Simulation summary

formula; symmetry; system; theory; remark; result
W_Al at the Al3Sc(111)/α-quartz SiO2(0001) coincidence interface with O-terminated SiO2; -; A = 0.87 nm² per solute, coincidence lattice of 3:4 surface meshes, azimuthal rotation 30°, SiO2 strained by 1.7% and 1.7%; r2SCAN meta-GGA; "not checked against measurements; an idealized interface, with no sites tried inside the SiO2; the partner has distorted; a lower structure may exist; the conductor would break within itself first; the fracture surfaces are metastable; the bare oxygen-rich face may have a lower form"; bulk-to-free-surface segregation energy of a substitutional solute, bulk Al3Sc to Al3Sc fracture surface (negative ⇒ segregation favoured) -0.20 eV
outward diffusion of F at the Ru/Si-terminated CsCl-type RuSi(110) surface; -; 1.4 F atoms/nm², from its most stable site 2.15 to 4.3 Å deep to that up to 2.15 Å deep; RPBE on rescaled rev-vdW-DF2 geometries; "not checked against measurements; the shallow and deep sites lie at nearly one depth"; overall activation barrier E_a (not ZPE-corrected) 0.12 eV
dissociation of adsorbed CH2NC into adsorbed CH2 and CN on Al/Cu-terminated η2-CuAl(001) (axis setting b < c < a); -; -; harmonic transition-state theory on rev-vdW-DF2; this method missed its lab check on barriers; "log10 of the forward rate constant in s⁻¹ at 200 °C 2.0; log10 of the forward rate constant in s⁻¹ at 300 °C 4.1; log10 of the forward rate constant in s⁻¹ at 400 °C 5.7; lg(k_rev/s⁻¹) at 300 °C, site-normalised, unit coverages -2.8"
rutile GeO2; P42/mnm; Cu on Ge's site, charge +1, spin 2, about C2v symmetry; DD-PBE0 on HSE06 geometries; -; "sum of Cu atomic spin populations 1.12 electrons; sum of Ge atomic spin populations -0.04 electrons; sum of O atomic spin populations 2.92 electrons"
OH* on PhEt-covered Mo(321) (1.2 PhEt nm⁻²); -; 1.67 nm² cell, PhEt: ethylbenzene; rev-vdW-DF2; this method missed its lab check on clean surfaces; formation energy relative to H2O(g) and H2(g) -1.78 eV
theta-alumina; -; aluminum-site magnesium paired with hydrogen in an interstitial position (Mg(Al)–H(i)), charge -1, spin 1/2, on the Al site with 6 O at a mean 1.93 Å, about C1 symmetry, nucleus: O with 3 Al at 1.76 to 1.82 Å, 2.52 Å from the atom with the most spin; r2SCAN on HSE06 geometries; "this charge is never the stable one; in a test radical the isotropic part was over 25% off the all-electron value"; "¹⁷O isotropic hyperfine coupling constant -42.0 MHz; uniaxial hyperfine constant b of the oxygen-17 nucleus (A∥ = a + 2b) -7.11 MHz"
gas-phase conversion of BBr(NH2)2 to B(NH2)3 via protonolysis by NH3 with release of HBr; -; -; ωB97X-D3(BJ); -; "newly formed B–N bond distance in product 1 1.43 Å; Mayer bond index for the B-N bond formed in the first product 1.33; Hirshfeld charge q(B) in the first product 0.20 e; length of the new hydrogen–bromine bond in the second reaction product 1.42 Å; second-product Mayer bond order for the newly created H–Br bond 0.99"
reaction AlCl3* → AlCl2* + Cl* on Al-terminated RuAl(100) precovered with 1.9 dmbd per nm²; -; 1.61 nm² cell, dmbd: 2,3-dimethylbutadiene; r2SCAN+rVV10//rev-vdW-DF2; "the same calculation in rev-vdW-DF2 missed its lab check on clean surfaces' barriers; the saddle has no imaginary mode on a rigid slab; the layer rearranges into a higher form than its reference, and a lower one may exist; the clean surface's cell may differ in width; the clean surface's value is doubtful"; ΔΔE_TS (covered − clean, each vs. gas phase) 0.50 eV
Q³ α-cristobalite SiO2(101) surface (4.9 SiOH nm⁻²); -; "band of the Si-O stretch of OH bonded to Si (mixed with the bend of OH bonded to Si; the lower in wavenumber of 2 such; one mode per cell) at the reacting site after the step O-HfCl3* + H2O → O-HfCl2(OH)* + HCl (earlier: HfCl4 binds at O-H and loses Cl as HCl), in-plane cell area of 1.6 nm²"; GGA-PBEsol; "such values missed their lab check in r2SCAN+rVV10; the product may have lower forms"; harmonic vibrational frequency 935 cm-1
one hydrogen atom introduced into the amorphous Ti47N33O20 structure; -; single cell, lowest-energy site, Ti neighbors at 1.80, 1.82 and 1.93 Å, no ZPE; RPBE on rescaled r2SCAN geometries; "not checked against measurements; a learned potential made the glass"; solution energy per atom at the most stable site relative to H2 gas -0.25 eV
4H-silicon carbide; -; silicon-site aluminum paired with carbon-site boron (Al(Si)–B(C)), 4H polytype, charge +1, spin 1/2, on the hexagonal site of Si and the quasi-cubic site of C, about Cs symmetry, nucleus: C with 3 Si at 1.86 to 1.89 Å and 1 Al at 1.93 Å, 3.38 Å from the atom with the most spin, mean of 2 alike; HSE06 hybrid DFT; "this charge is never the stable one; probably depends on the cell's size"; "¹³C hyperfine A-tensor eigenvalue closest to zero -0.83 MHz; ¹³C hyperfine principal value A_2 (intermediate in magnitude) -1.10 MHz; largest-magnitude principal component of the carbon-13 HFC tensor 9.07 MHz; part of the ¹³C hyperfine constant a_iso due to core-electron spin polarization -3.84 MHz"
β-gallium oxide; C2/m; gallium-site calcium paired with gallium-site indium (Ca(Ga)–In(Ga)), charge +1, spin 1, on the Ga site with 6 O at a mean 2.00 Å and the Ga site with 6 O at a mean 2.00 Å, about C1 symmetry, nucleus: In with 6 O at 2.07 to 2.22 Å, part of the defect, 3.76 Å from the atom with the most spin; DD-PBE0 on HSE06 geometries; the isotropic part lacks core polarization; "Fermi contact hyperfine parameter a of ¹¹⁵In -1.45 MHz; axial hyperfine parameter b for indium-115 (with A∥ = a + 2b) 0.22 MHz"
HCHO* on PhEt-covered Ru(0001) (1.3 PhEt nm⁻²); -; 1.59 nm² cell, PhEt: ethylbenzene; rev-vdW-DF2; "this method missed its lab check on clean surfaces; the clean surface's cell may differ in width"; ΔE_ads relative to the clean surface (positive = weaker adsorption) -0.10 eV
a-GaZnO (Ga:Zn = 5:1); -; "O atom (bonded to 2 Ga and 1 Zn; 2.20 Å from the defect) at an O vacancy (charge 0; the missing O was bonded to 3 Ga; nearest metals Ga at 1.6 Å, Ga at 1.7 Å, Ga at 2.1 Å, Zn at 2.8 Å and Ga at 3.0 Å)"; r2SCAN meta-GGA; "not checked against measurements; a learned potential made the glass; with the core hole its sign may differ"; "O 1s binding energy shift in the initial-state approximation, relative to the O mean in the pristine film -0.20 eV; ΔE_B(O 1s, initial state) with respect to the same site in the defect-free cell 0.07 eV"
a-GaZnO (Ga:Zn = 2:1); -; "O atom (neighbours Ga at 1.76 Å (which has 4 O), Ga at 1.77 Å (4 O); 3.58 Å from the defect) at an O vacancy (charge +2; the missing O was bonded to 3 Ga and 1 Zn; nearest metals Ga at 2.4 Å, Ga at 2.4 Å, Ga at 2.5 Å, Zn at 2.7 Å and Zn at 3.0 Å)"; r2SCAN with a full core hole; "such values missed their lab check; a learned potential made the glass; includes a lasting rearrangement of the glass"; "O K-edge absorption onset shift relative to the same atom without the defect -1.34 eV; E_centroid(with defect) − E_centroid(without defect) for the same atom's O K-edge absorption -0.38 eV"
ordered PbZr0.5Ti0.5O3; R3m; zirconium-site manganese (Mn(Zr)); HSE06 hybrid DFT; "less sure for a partly filled d or f shell; the carriers may be the host's own; a charge may not be stable; the host's gap is unsure; this method missed its lab check"; "charge-state transition level (2−/3−) referenced to the VBM 3.26 eV; charge-state transition level (2−/3−) under the CBM 0.66 eV"
a-InGaO (In:Ga = 1:1); -; "O atom (neighbours Ga at 1.82 Å (which has 4 O), Ga at 2.05 Å (5 O), In at 2.19 Å (5 O); 2.48 Å from the defect) at an O vacancy with one H 3.3 Å away (charge -1; as H on metal; the missing O was bonded to 1 In and 2 Ga; the metals nearest to the vacant site are In at 1.5 Å, Ga at 1.7 Å, Ga at 2.7 Å, Ga at 3.5 Å and In at 3.7 Å)"; LAK ΔSCF on r2SCAN geometries; "not checked against measurements; a learned potential made the glass; metals trap two of the electrons, and in HSE06 such forms are almost never as stable as charge +1; without the cell's charged background, about 0.2 eV higher per unit of positive charge"; O 1s core-level binding energy shift relative to the O average in the defect-free film -0.59 eV
the reaction 13/6 [AlCl3]2(g) + ZrI4(g) + 13/2 H2(g) → ZrAl3(s) + 4/3 AlI3(g) + 13 HCl(g); -; -; rev-vdW-DF2; this method missed its lab check, putting depositions too far uphill; "reaction energy (electronic) 15.22 eV; reaction free energy at 200 °C with each gas at 1 bar 11.84 eV; reaction free energy at 300 °C with each gas at 1 bar 11.15 eV; reaction free energy at 400 °C with each gas at 1 bar 10.48 eV"
wurtzite AlN; P63mc; Al on N's site, net spin 2 μB at charge 0 and 1 μB at charge -1; HISS + one-dimensional multiphonon theory with HSE06 coupling; "from an extrapolated curve; depends on where the coupling is taken; such values missed their lab check badly, and real capture can be far faster"; σ_n(T = 300 K) for direct multiphonon capture of an electron at a defect of charge 0 1.5e-21 cm²
reaction Cu(hfac)(vtms)* → Cu(CF3C(O)CC(CF3)O)(vtms)* + H* on Al-terminated θ-CuAl2(001) precovered with 21.9 Cu per nm²; -; 1.83 nm² cell, hfac: hexafluoroacetylacetonate, vtms: vinyltrimethylsilane, SiC5H12; harmonic transition-state theory on RPBE//rev-vdW-DF2; "the surface itself rearranges; counts from the reactant's rearranged layer; the top may be too high, as its layer is in a higher form than the reactant's; the layer is metastable; may be too fast, as any rise to the separated fragments isn't counted"; common logarithm of the reaction probability per molecule striking the surface from the gas at 300 °C -21.4
niobium arsenide; I4_1md; free-standing 1.13 nm thick (112) film, asymmetric slab of 10 atomic layers, ordered F adlayer of 3.2 atoms/nm² on the Nb-terminated top surface, T = 300 K, transport along [1-10]; RPBE on rescaled r2SCAN geometries; "not checked against measurements; functionals differ widely on its moments"; "conductance per unit width in the ballistic limit 2.38 G₀/nm; ballistic conductance per unit area 0.161 ×10¹⁵ S/m²; ballistic conductance per unit area relative to bulk 2.68; electrical conductivity normalized to the bulk value for the same constant relaxation time 0.987; majority-spin ballistic conductance fraction G_maj/(G_maj + G_min) 61 %; ballistic conductance relative to the clean film along the same crystal direction 1.22"
zircon (ZrSiO4); -; zirconium-site yttrium paired with an oxygen monovacancy (Y(Zr)–V(O)), charge +1, atom: Zr with 7 O at 2.07 to 2.40 Å, 2.4 Å from the defect; PBEsol ΔSCF on r2SCAN geometries; such values missed their lab check, which had only other elements; Zr 3d core-level shift relative to the perfect crystal 0.49 eV
F substituting for O at the (100) twin boundary in monoclinic HfO2; -; charge +1, one solute atom per 1.10 nm²; GGA-PBEsol; "not checked against measurements; no finite-size charge correction"; min E_seg vs. substitutional solute in bulk HfO2 (E_seg < 0: segregation favored) -0.02 eV
Σ9 (221)[1-10] symmetric tilt grain boundary in fcc Al; -; strained perpendicular to the boundary plane at 0 K, in-plane lattice constants frozen, 80-site cell, smallest lateral dimension 5.6 Å, interboundary distance 14 Å, ENCUT 450 eV, strain from the clean-bicrystal length; r2SCAN meta-GGA; -; "most-stretched Al–Al bond length at 0% strain 2.84 Å; centre-to-nearest-nucleus radius of the biggest void at 0% elongation 2.2 Å; centre-to-nearest-nucleus radius of the biggest void at 33% elongation 2.7 Å; max. lateral slip, neighbouring atoms, 33% strain 1.6 Å"